DFT (r2SCAN) gives La3RuIn3Ge2 in P-62m an ε2 at 0.5 eV excluding the intraband (Drude) term of 16, an ε2 at 0.75 eV excluding the intraband (Drude) term of 14, an ε2 at 1 eV excluding the intraband (Drude) term of 16, an ε2 at 1.25 eV excluding the intraband (Drude) term of 23, an ε2 at 1.5 eV excluding the intraband (Drude) term of 20 and an ε2 at 2 eV excluding the intraband (Drude) term of 22.

r2SCAN+rVV10 predicts that tetragonal SrScSb in P4/nmm, #129 has an ε2 at 3 eV excluding the intraband (Drude) term of 8.6 and an ε2 at 5 eV excluding the intraband (Drude) term of 7.5.

DFT (r2SCAN) predicts that tetragonal Y₃MgPt₁₂ in P4/mmm, #123 has an ε2 at 3 eV excluding the intraband (Drude) term of 15 and an ε2 at 5 eV excluding the intraband (Drude) term of 9.9.

DFT (r2SCAN) predicts that orthorhombic SrRu₂Ga₃ in Cmcm, #63 has an ε2 at 3 eV excluding the intraband (Drude) term of 6.2 and an ε2 at 5 eV excluding the intraband (Drude) term of 6.5.

DFT (r2SCAN) predicts that Hf2Rh5Al in Pbam has an ε2 at 0.5 eV excluding the intraband (Drude) term of 56, an ε2 at 0.75 eV excluding the intraband (Drude) term of 42, an ε2 at 1 eV excluding the intraband (Drude) term of 29, an ε2 at 1.25 eV excluding the intraband (Drude) term of 17, an ε2 at 1.5 eV excluding the intraband (Drude) term of 17 and an ε2 at 2 eV excluding the intraband (Drude) term of 23.

DFT (r2SCAN) predicts that trigonal La₂Ga₆Sn in P3̄m1, #164 has an ε2 at 0.5 eV excluding the intraband (Drude) term of 105, an ε2 at 0.75 eV excluding the intraband (Drude) term of 66, an ε2 at 1 eV excluding the intraband (Drude) term of 56, an ε2 at 1.25 eV excluding the intraband (Drude) term of 41, an ε2 at 1.5 eV excluding the intraband (Drude) term of 39 and an ε2 at 2 eV excluding the intraband (Drude) term of 28.

DFT (r2SCAN) gives Y3Co2Ge7 in Cmmm an ε2 at 3 eV excluding the intraband (Drude) term of 17 and an ε2 at 5 eV excluding the intraband (Drude) term of 10.

DFT (r2SCAN) predicts that orthorhombic CaMg₄Ga₂ in Cmmm, #65 has an ε2 at 3 eV excluding the intraband (Drude) term of 9.9 and an ε2 at 5 eV excluding the intraband (Drude) term of 2.7.

DFT (r2SCAN) gives tetragonal Cu₈Sn in I4/mmm, #139 an ε2 at 3 eV excluding the intraband (Drude) term of 8.8 and an ε2 at 5 eV excluding the intraband (Drude) term of 6.8.

r2SCAN+rVV10 gives rhombohedral ordered Sr₀.₅Ca₀.₅Cu in R3m, #160 an ε2 at 3 eV excluding the intraband (Drude) term of 4.0 and an ε2 at 5 eV excluding the intraband (Drude) term of 2.4.

DFT (r2SCAN) predicts that orthorhombic YAuIn₂ in Cmcm, #63 has an ε2 at 0.5 eV excluding the intraband (Drude) term of 25, an ε2 at 0.75 eV excluding the intraband (Drude) term of 22, an ε2 at 1 eV excluding the intraband (Drude) term of 32, an ε2 at 1.25 eV excluding the intraband (Drude) term of 34, an ε2 at 1.5 eV excluding the intraband (Drude) term of 31 and an ε2 at 2 eV excluding the intraband (Drude) term of 27.

DFT (r2SCAN) predicts that rhombohedral Ti₄WC₄N in R3̄m, #166 has an ε2 at 3 eV excluding the intraband (Drude) term of 13 and an ε2 at 5 eV excluding the intraband (Drude) term of 11.

DFT (r2SCAN) gives HfPdSi in Pnma an ε2 at 0.5 eV excluding the intraband (Drude) term of 25, an ε2 at 0.75 eV excluding the intraband (Drude) term of 23, an ε2 at 1 eV excluding the intraband (Drude) term of 27, an ε2 at 1.25 eV excluding the intraband (Drude) term of 34, an ε2 at 1.5 eV excluding the intraband (Drude) term of 31 and an ε2 at 2 eV excluding the intraband (Drude) term of 27.

r2SCAN+U gives NiPtO4 in I41md an ε2 at 3 eV excluding the intraband (Drude) term of 5.3 and an ε2 at 5 eV excluding the intraband (Drude) term of 7.6.

r2SCAN+rVV10 gives orthorhombic Cu(O₂)F in C222₁, #20 an ε2 at 3 eV excluding the intraband (Drude) term of 1.8 and an ε2 at 5 eV excluding the intraband (Drude) term of 0.27.

DFT (r2SCAN) predicts that hexagonal MgSn₃ in P6₃/mmc, #194 has an ε2 at 3 eV excluding the intraband (Drude) term of 7.8 and an ε2 at 5 eV excluding the intraband (Drude) term of 1.7.